DFT results

[SOGGA11] orthorhombic In₂Au (space group #62), biaxially strained by -1% in the (010) plane: DOS within ~0.4 eV of E_F = 0.381 states/eV per atom
[vdW-DF-cx] trigonal Mo₃SnS₂Se₆ (space group #156): DOS within ~0.4 eV of E_F = 0.193 states/eV per atom
[PBEsol] rhombohedral Al₁₂NiCu (space group #148), ε = -1.5% along [112̄0], all other strain components zero: DOS within ~0.4 eV of E_F = 0.396 states/eV per atom, E_strained − E_unstrained = 1.959 meV/atom, uniaxial stress σ (positive in tension) = -2.735 GPa
[r²SCAN+rVV10] SiTe2 (space group Pa-3), +1.6% uniaxial strain along [111], other dimensions held: DOS within ~0.4 eV of E_F = 0.570 states/eV per atom
[r²SCAN+SOC] orthorhombic Mo₁₃Zr₃ (space group #38), constrained to the V₃Mo₁₃ lattice: DOS within ~0.4 eV of E_F = 0.583 states/eV per atom
[r²SCAN] monoclinic InTa₂Se₂S₂ (space group #8): DOS within ~0.4 eV of E_F = 0.392 states/eV per atom, total energy with respect to the Imm2-ordered phase = 5.047 meV/atom
[r²SCAN] Cr2B (space group Fddd), +4.5% uniaxial strain along [100], other dimensions held (remark: doubtful: the average over energy may be far from the value at the Fermi level itself, and can even change the other way): DOS within ~0.4 eV of E_F = 0.781 states/eV per atom
[r²SCAN] trigonal V₅Ba₅O₁₄ (space group #164), biaxially strained by +1% in the (0001) plane: DOS within ~0.4 eV of E_F = 0.268 states/eV per atom, spin polarisation of the electronic states near the Fermi level = 96.47 %, largest local magnetic moment (spin contribution) = 2.031 μB
[BLYP] orthorhombic PtNiIr₂Ca₄N₄ (space group #69): DOS within ~0.4 eV of E_F = 0.369 states/eV per atom
[HISS] Mg5Ag6In (space group Immm): DOS within ~0.4 eV of E_F = 0.227 states/eV per atom
[PBEsol] rhombohedral Fe₉Hf₂Sc (space group #166), uniaxial [0001] strain of -4.5% (remark: doubtful): DOS within ~0.4 eV of E_F = 1.075 states/eV per atom, E_strained − E_unstrained = 20.45 meV/atom
[OFR2] Sr2Ni4Mg3Zn3 (space group P2/m): DOS within ~0.4 eV of E_F = 0.523 states/eV per atom, total energy with respect to the Cmmm-ordered phase = -19.70 meV/atom